When TeSe [P4/mmm] is calculated with PET-OMat-S (machine-learned potential), the average volume per atom is 27.8 Å³/atom.